According to transition-state theory on r2SCAN+rVV10, the reaction Si(OH)(OtBu)3 → Si(OtBu)3* + OH* (Si(OH)(OtBu)3 = tris(tert-butoxy)(hydroxy)silane) at a full inhibitor layer of (dimethylamino)trimethylsilane (bound by SiMe3(NMe2) → SiC5H14N* + ½ H2; 2.0 per nm²) on bare W(110) (1.48 nm² cell, gas at 10 Pa) (remark: not checked against measurements; an unconfirmed saddle; its electronic state is in doubt; with estimated vibrations) has a Arrhenius activation energy of the reaction from the adsorbed state (250 °C) of 3.18 eV, a log10 of the prefactor of the reaction from the adsorbed state in s⁻¹ (250 °C) of 11.5, a log10 of the rate constant of the reaction from the adsorbed state in s⁻¹ (250 °C) of -19.2 and a log10 of the reaction probability per collision (250 °C) of -31.7.
According to transition-state theory on rev-vdW-DF2//r2SCAN+rVV10, the reaction Ru(tmm)(CO)3 → C7H5O3Ru* + H* (by C-H scission; Ru(tmm)(CO)3 = tricarbonyl(trimethylenemethane)ruthenium) at a full inhibitor layer of butyltrihydroxysilane (bound by Si(nBu)(OH)3 → SiC4H11O3* + ½ H2; 5.1 per nm²) on Ru (0001), bare (1.57 nm² cell, gas at 10 Pa) (remark: not checked against measurements; from a constrained structure, not a true saddle; the inhibitors move aside, over an unknown barrier; with estimated vibrations) has a Arrhenius activation energy of the reaction from the adsorbed state (250 °C) of 4.08 eV, a log10 of the rate constant of the reaction from the adsorbed state in s⁻¹ (250 °C) of -26.9 and a log10 of the reaction probability per collision (250 °C) of -42.4.
At the transition-state theory on rev-vdW-DF2//r2SCAN+rVV10 level, the reaction [C2H5S2]* + Ru(tmm)(CO)3 → [C2H5S2]Ru(tmm)(CO)2* + CO (Ru(tmm)(CO)3 = tricarbonyl(trimethylenemethane)ruthenium) at a full inhibitor layer of 1,2-ethanedithiol (bound by ethanedithiol → C2H5S2* + ½ H2; 3.4 per nm²) on pristine TiN(100) (1.78 nm² cell, gas at 10 Pa) (remark: not checked against measurements; an unconfirmed saddle; its electronic state is in doubt; the reference layer relaxed to a lower form; with estimated vibrations) shows a Arrhenius activation energy of the reaction from the adsorbed state (250 °C) of 1.53 eV, a log10 of the rate constant of the reaction from the adsorbed state in s⁻¹ (250 °C) of -3.4, a log10 of the reverse rate constant in s⁻¹ (250 °C) of 6.5 and a log10 of the reaction probability per collision (250 °C) of -18.4.
According to transition-state theory on r2SCAN+rVV10, the reaction Ru(tmm)(CO)3 → Ru(tmm)(CO)2* + CO* (Ru(tmm)(CO)3 = tricarbonyl(trimethylenemethane)ruthenium) at a full inhibitor layer of aniline (bound by aniline → aniline*; 1.8 per nm²) on bare Pt(111) (1.67 nm² cell, gas at 10 Pa) (remark: not checked against measurements; from a constrained structure, not a true saddle; the inhibitors move aside, over an unknown barrier; the top may be a constrained point on the way into the layer; with estimated vibrations) has a Arrhenius activation energy of the reaction from the adsorbed state (250 °C) of 0.49 eV, a log10 of the reverse rate constant in s⁻¹ (250 °C) of -8.4 and a log10 of the reaction probability per collision (250 °C) of -4.0.
At the transition-state theory on r2SCAN+rVV10 level, the reaction Ru(EtCp)(dmpd) → Ru(dmpd)* + EtCp* (Ru(EtCp)(dmpd) = (2,4-dimethylpentadienyl)(ethylcyclopentadienyl)ruthenium) at a full inhibitor layer of aniline (bound by aniline → C6H6N* + ½ H2; 5.4 per nm²) on Cu (111), bare (1.48 nm² cell, gas at 10 Pa) (remark: not checked against measurements; a surface atom is drawn up, over an unknown barrier; from a constrained structure, not a true saddle; with estimated vibrations) shows a Arrhenius activation energy of the reaction from the adsorbed state (250 °C) of 3.35 eV, a log10 of the prefactor of the reaction from the adsorbed state in s⁻¹ (250 °C) of 13.6, a log10 of the rate constant of the reaction from the adsorbed state in s⁻¹ (250 °C) of -18.6 and a log10 of the reaction probability per collision (250 °C) of -33.6.
At the transition-state theory on r2SCAN+rVV10 level, the reaction ZnEt2 → ZnEt* + Et* (ZnEt2 = diethylzinc) at a full inhibitor layer of butanethiol (bound by BuSH → C4H9S* + ½ H2; 5.9 per nm²) on Mo (110), bare (1.54 nm² cell, gas at 10 Pa) (remark: not checked against measurements; from a constrained structure, not a true saddle; the inhibitors move aside, over an unknown barrier; the top may be a constrained point on the way into the layer; with estimated vibrations) shows a Arrhenius activation energy of the reaction from the adsorbed state (250 °C) of 1.58 eV, a log10 of the prefactor of the reaction from the adsorbed state in s⁻¹ (250 °C) of 12.4, a log10 of the rate constant of the reaction from the adsorbed state in s⁻¹ (250 °C) of -2.9, a log10 of the reverse rate constant in s⁻¹ (250 °C) of 3.7 and a log10 of the forward rate per site in s⁻¹, ignoring the reverse reaction (250 °C) of -12.4.
According to transition-state theory on rev-vdW-DF2//r2SCAN+rVV10, the reaction O-[C3H9Si]* + Ni(dmap)2 → O-Ni(dmap)* + [C3H9Si]dmap (Ni(dmap)2 = bis(1-dimethylamino-2-propoxo)nickel) at a full inhibitor layer of (dimethylamino)trimethylsilane (bound by SiMe3(NMe2) + H* → SiC3H9* + C2H7N; 2.8 per nm²) on amorphous SiO₂ surface bearing 4.1 OH groups per nm² (1.45 nm² cell, gas at 10 Pa) (remark: not checked against measurements; a higher saddle may lie on the way; crowded by its periodic images; one patch of a glass that a learned potential made; the slab has a lower form; with estimated vibrations) has a Arrhenius activation energy of the reaction from the adsorbed state (250 °C) of 2.93 eV and a log10 of the rate constant of the reaction from the adsorbed state in s⁻¹ (250 °C) of -18.4.
At the transition-state theory on rev-vdW-DF2//r2SCAN+rVV10 level, the reaction Si-H* + Hf(OiPr)4 → Si-OiPr* + HfH(OiPr)3 (Hf(OiPr)4 = tetraisopropoxohafnium) on Si(100)-(2×1), with one H on each dimer atom (2.36 nm² cell, gas at 10 Pa) (remark: this method missed its lab check on sticking probabilities) shows a Arrhenius activation energy of the reaction from the adsorbed state (250 °C) of 0.92 eV, a log10 of the rate constant of the reaction from the adsorbed state in s⁻¹ (250 °C) of 3.0, a log10 of the reverse rate constant in s⁻¹ (250 °C) of 7.4 and a log10 of the reaction probability per collision (250 °C) of -10.3.
At the transition-state theory on optB88-vdW//r2SCAN+rVV10 level, the reaction Mo(PhEt)2 → Mo(PhEt)* + PhEt (Mo(PhEt)2 = bis(ethylbenzene)molybdenum) on a-WO₃ with 4.1 OH/nm² (W native oxide model) (1.46 nm² cell, gas at 10 Pa) (remark: r2SCAN+rVV10 missed its lab check on sticking probabilities; a lower path may exist; an electron probably moves on adsorption; an upper limit; from a constrained structure, not a true saddle; its electronic state is in doubt; one patch of a glass that a learned potential made; the adsorbed molecule is an ion; with estimated vibrations) shows a Arrhenius activation energy of the reaction from the adsorbed state (250 °C) of 0.95 eV and a log10 of the rate constant of the reaction from the adsorbed state in s⁻¹ (250 °C) of 1.9.
At the transition-state theory on HSE06-D3(BJ)//r2SCAN+rVV10 level, the reaction O-[C3H9Si]* + HfCl4 → O-HfCl3* + [C3H9Si]Cl at a full inhibitor layer of (dimethylamino)trimethylsilane (bound by SiMe3(NMe2) + H* → SiC3H9* + C2H7N; 3.0 per nm²) on hydroxylated monoclinic ZrO2(-111), with 4.5 bridging OH per nm² (1.33 nm² cell, gas at 10 Pa) (remark: not checked against measurements; from a constrained structure, not a true saddle; the top may be a constrained point on the way into the layer; with estimated vibrations) shows a Arrhenius activation energy of the reaction from the adsorbed state (250 °C) of 0.78 eV, a log10 of the rate constant of the reaction from the adsorbed state in s⁻¹ (250 °C) of 3.0 and a log10 of the reaction probability per collision (250 °C) of -10.0.
According to transition-state theory on rev-vdW-DF2//r2SCAN+rVV10, the reaction Cl* + HfCp(NMe2)3 → NMe2* + Hf(C5H5)Cl(NMe2)2 (HfCp(NMe2)3 = (cyclopentadienyl)tris(dimethylamido)hafnium) on β-Si₃N₄(0001) slab with surface densities of 6.0 nm⁻² for Cl and 6.0 nm⁻² for NH (1.50 nm² cell, gas at 10 Pa) (remark: this method missed its lab check on sticking probabilities) has a Arrhenius activation energy of the reaction from the adsorbed state (250 °C) of 2.74 eV, a log10 of the rate constant of the reaction from the adsorbed state in s⁻¹ (250 °C) of -17.9, a log10 of the reverse rate constant in s⁻¹ (250 °C) of -22.5 and a log10 of the reaction probability per collision (250 °C) of -32.6.
At the transition-state theory on optB88-vdW//r2SCAN+rVV10 level, the reaction Ge-H* + HfCl4 → Ge-Cl* + HfHCl3 on Ge(100)-(2×1), with one H on each dimer atom (1.28 nm² cell, gas at 10 Pa) (remark: r2SCAN+rVV10 missed its lab check on sticking probabilities) shows a Arrhenius activation energy of the reaction from the adsorbed state (250 °C) of 1.09 eV, a log10 of the rate constant of the reaction from the adsorbed state in s⁻¹ (250 °C) of 1.7, a log10 of the reverse rate constant in s⁻¹ (250 °C) of 11.7 and a log10 of the reaction probability per collision (250 °C) of -10.4.
At the transition-state theory on HSE06-D3(BJ)//r2SCAN+rVV10 level, the reaction [C3H3N2]H* + Hf(NMe2)4 → [C3H3N2]Hf(NMe2)3* + HNMe2 (Hf(NMe2)4 = tetrakis(dimethylamido)hafnium) at a full inhibitor layer of imidazole (bound by imidazole + OH* → C3H3N2* + H2O; 3.3 per nm²), less one molecule per cell, on amorphous HfO₂ surface bearing 6.7 OH groups per nm² (1.19 nm² cell, gas at 10 Pa) (remark: not checked against measurements; an unconfirmed saddle; one patch of a glass that a learned potential made; other bonds change too; with estimated vibrations) shows a Arrhenius activation energy of the reaction from the adsorbed state (250 °C) of 0.20 eV, a log10 of the rate constant of the reaction from the adsorbed state in s⁻¹ (250 °C) of 8.8, a log10 of the reverse rate constant in s⁻¹ (250 °C) of 8.7 and a log10 of the reaction probability per collision (250 °C) of 0.0.
At the transition-state theory on HSE06-D3(BJ)//r2SCAN+rVV10 level, the reaction Ru(EtCp)2 → C14H17Ru* + H* (by C-H scission, and then H2O leaves to the gas; Ru(EtCp)2 = bis(ethylcyclopentadienyl)ruthenium) at a full inhibitor layer of 3-hexyne (bound by hexyne + H* → C6H11*; 2.8 per nm²) on wurtzite-type CoO(0001) surface with a bridging OH coverage of 5.7 nm⁻² (model of the native oxide of Co) (1.40 nm² cell, gas at 10 Pa) (remark: not checked against measurements; from a constrained structure, not a true saddle; the highest top is that of the by-product's leaving; the true top may be higher; with estimated vibrations) shows a Arrhenius activation energy of the reaction from the adsorbed state (250 °C) of 2.82 eV, a log10 of the rate constant of the reaction from the adsorbed state in s⁻¹ (250 °C) of -14.0 and a log10 of the reaction probability per collision (250 °C) of -27.0.
According to transition-state theory on rev-vdW-DF2//r2SCAN+rVV10, the reaction HfCl4 → HfCl3* + Cl* at a full inhibitor layer of butanethiol (bound by BuSH → C4H9S* + H*; 3.6 per nm²), less one molecule per cell, on clean (111) face of CoSi₂ exposing a Si-Co-Si triple layer (1.10 nm² cell, gas at 10 Pa) (remark: not checked against measurements; from a constrained structure, not a true saddle; the top may be a constrained point on the way into the layer; with estimated vibrations) has a Arrhenius activation energy of the reaction from the adsorbed state (250 °C) of 0.36 eV, a log10 of the rate constant of the reaction from the adsorbed state in s⁻¹ (250 °C) of 9.6, a log10 of the reverse rate constant in s⁻¹ (250 °C) of 8.9 and a log10 of the forward rate per site in s⁻¹, ignoring the reverse reaction (250 °C) of 1.6.
According to transition-state theory on optB88-vdW//r2SCAN+rVV10, the reaction O-H* + Ru(acac)3 → O-Ru(acac)2* + Hacac (Ru(acac)3 = tris(acetylacetonato)ruthenium) on disordered RuO₂/Ru(0001) with 3.8 OH nm⁻², a stand-in for ruthenium's native oxide (1.57 nm² cell, gas at 10 Pa) (remark: r2SCAN+rVV10 missed its lab check on sticking probabilities; its electronic state is in doubt; one patch of a glass that a learned potential made) has a Arrhenius activation energy of the reaction from the adsorbed state (250 °C) of 1.10 eV, a log10 of the rate constant of the reaction from the adsorbed state in s⁻¹ (250 °C) of 2.4, a log10 of the reverse rate constant in s⁻¹ (250 °C) of 3.3 and a log10 of the reaction probability per collision (250 °C) of -2.6.
At the transition-state theory on HSE06-D3(BJ)//r2SCAN+rVV10 level, the reaction O-H* + ZnEt2 → O-ZnEt* + C2H6 (ZnEt2 = diethylzinc) at a full inhibitor layer of aniline (bound by aniline + OH* → C6H6N* + H2O; 4.5 per nm²), less one molecule per cell, on amorphous Al2O3 with 7.2 OH per nm² (1.11 nm² cell, gas at 10 Pa) (remark: not checked against measurements; crowded by its periodic images; one patch of a glass that a learned potential made; the slab has a lower form; with estimated vibrations) shows a Arrhenius activation energy of the reaction from the adsorbed state (250 °C) of 0.81 eV and a log10 of the rate constant of the reaction from the adsorbed state in s⁻¹ (250 °C) of 3.1.
According to transition-state theory on optB88-vdW//r2SCAN+rVV10, the reaction MoCl5 → MoCl5* (between the inhibitors) at a full inhibitor layer of butanal (bound by butanal → C4H7O* + ½ H2; 6.1 per nm²), less one molecule per cell, on Co (0001), bare (1.47 nm² cell, gas at 10 Pa) (remark: not checked against measurements; from a constrained structure, not a true saddle; the adsorbed precursor is ionized, so this holds only at about one per cell; the inhibitors move aside, over an unknown barrier; the reference layer relaxed to a lower form; the top may be a constrained point on the way into the layer; with estimated vibrations) has a Arrhenius activation energy of the reaction from the adsorbed state (400 °C) of 0.65 eV, a log10 of the rate constant of the reaction from the adsorbed state in s⁻¹ (400 °C) of 7.6 and a log10 of the forward rate per site in s⁻¹, ignoring the reverse reaction (400 °C) of 3.8.
At the transition-state theory on r2SCAN+rVV10 level, the reaction Hf(NMe2)4 → C8H23HfN4* + H* (by C-H scission; Hf(NMe2)4 = tetrakis(dimethylamido)hafnium) at a full inhibitor layer of ethanol (bound by EtOH → C2H5O* + H*; 5.1 per nm²), less one molecule per cell, on bare C54-TiSi2(001) (1.57 nm² cell, gas at 10 Pa) (remark: not checked against measurements; a lower path may exist; the inhibitors move aside, over an unknown barrier; the slab has a lower form; with estimated vibrations) shows a Arrhenius activation energy of the reaction from the adsorbed state (250 °C) of 1.58 eV, a log10 of the prefactor of the reaction from the adsorbed state in s⁻¹ (250 °C) of 8.0, a log10 of the rate constant of the reaction from the adsorbed state in s⁻¹ (250 °C) of -7.2 and a log10 of the reaction probability per collision (250 °C) of -20.3.
According to transition-state theory on rev-vdW-DF2//r2SCAN+rVV10, the reaction [C4H9S]* + Ru(tmm)(CO)3 → [C4H9S]Ru(tmm)(CO)2* + CO (Ru(tmm)(CO)3 = tricarbonyl(trimethylenemethane)ruthenium) at a full inhibitor layer of butanethiol (bound by BuSH + OH* → C4H9S* + H2O; 4.1 per nm²) on a-MoO₃ surface (4.1 OH nm⁻²) representing the native oxide of molybdenum (1.46 nm² cell, gas at 10 Pa) (remark: not checked against measurements; from a constrained structure, not a true saddle; one patch of a glass that a learned potential made; with estimated vibrations) has a Arrhenius activation energy of the reaction from the adsorbed state (250 °C) of 2.37 eV, a log10 of the rate constant of the reaction from the adsorbed state in s⁻¹ (250 °C) of -8.8, a log10 of the reverse rate constant in s⁻¹ (250 °C) of 5.6 and a log10 of the reaction probability per collision (250 °C) of -21.2.